{"formula": "Ta2AsP", "sg": "Pc", "xc": "DFT (PBEsol)", "mean distance from P to its 6 nearest neighbours [Å]": 2.553, "mean distance from As to its 6 nearest neighbours [Å]": 2.570}